r2SCAN+rVV10 run on C24H18N6O2 (P-1, #2) finished: mean electron effective mass = 3.90 m_e